formula; system; method; remark; result
an extra K atom in amorphous Ru50Zr50; relaxed from the largest voids, mean over sites; r2SCAN meta-GGA; a learned potential made the glass; "K Bader charge in the transition state for the lowest-barrier migration hop 0.49 e; Bader volume of K at the saddle point of the lowest-barrier hop 15.5 Å3; K magmom at the transition state of the easiest hop 0 μB; nearest-neighbor distance of K at the saddle point of the lowest-barrier hop 2.69 angstrom"
thermally activated (plasma-free) ALD of CoSi₂ on CoSi₂(110) exposing both Co and Si, half-cycles in the order Co₂(CO)₈, Si₃H₈; doses: 10 Pa for 2 s then 100 Pa for 10 s, with 5 s purges; a mean-field microkinetic model on RPBE//rev-vdW-DF2 (worse than guessing on published processes); "this model missed its lab check; growth from the precursor alone may be false; the model has no sink for the precursor's carbon, so any that stays limits growth; self-limited growth, with solid SiC favoured"; "net number of Co atoms deposited per unit area per cycle at 100 °C 1.0 atoms/nm²; net number of Si atoms deposited per unit area per cycle at 100 °C 2.1 atoms/nm²"
tetragonal (P42/nmc) Hf0.5Zr0.5O2 with Si on 6.25% of the cation sites and Ce on 6.25% of the cation sites; stress-free, one quasi-random Hf14Zr14Si2Ce2O64 cell; DFT-LDA; "not checked against measurements; the tetragonal cell is distorted, and is tetragonal only on average"; "min(apc, bpc, cpc) 5.034 angstrom; intermediate pseudocubic lattice constant 5.058 angstrom; longest pseudocubic lattice parameter 5.074 angstrom"
an O vacancy with added NH near the interface of amorphous HfO2 on amorphous In2O3; 2.4 Å into the amorphous In2O3 from interface 1; HISS; "one site in one model; shallow levels aren't counted; the passivant doesn't stay bonded at the defect; the defect moves or rebonds away from this site; includes a wider rearrangement of the stack; a more oxidized form may be more stable"; stable charge state q at EF = EV (amorphous In₂O₃) 6 e
CH₂CH₂OH_ad on the rhodium (111) facet already bearing Cp ligands at a surface density of 1.9 nm⁻²; lateral cell area: 1.57 nm²; rev-vdW-DF2; -; "Bader charge on the adsorbate (net) -0.17 e; ΔΦ_ads -0.16 eV; harmonic ν_max of the adsorbate 3456 cm^-1"
bulk wurtzite (P63mc) ZnO; -; r2SCAN+rVV10; not checked against measurements; volume per cation 23.50 Å³
hydrogenated amorphous silicon (a-Si:H) containing 10% hydrogen (H₁₂Si₁₀₈ supercell); reaction Si-Si + CH3OH → Si-OCH3 + H-Si of one molecule with one Si-Si bond, representative 2.29 Å Si–Si bond, attacked Si with 2 H + 2 Si neighbours, leaving Si with 4 Si at 101°, 103°, 132° to the bond; PBE0-D3(BJ) on r2SCAN+rVV10 geometries; "a learned potential made the glass; the highest of 2 saddles; the attacked bond doesn't fully break; a higher saddle may lie on the way"; calculated Eg(Γ) at the transition state 2.01 eV
AlClI₃ on Al-terminated Ni₂Al₃(101̄1); -; rev-vdW-DF2; "an adsorbate has partly split; some starts fell apart, so it may be short-lived"; "Bader charge on the adsorbate (net) -2.03 e; ΔWF on adsorption, 1.21 nm² per adsorbate 0.60 eV; harmonic ν_max of the adsorbate 315 cm^-1"